Simulation summary

compound & symmetry & case & functional & remark & formation energy [eV] \\
\hline
ordered In$_{0.4}$Al$_{0.6}$P$_{0.4}$As$_{0.6}$ & Imm2 & neutral Al$_{P}$ (next to 4 Al), 30-atom cell, from the pure elements & DFT-LDA & doubtful: it includes the strain energy of another functional's geometry & 3.64 \\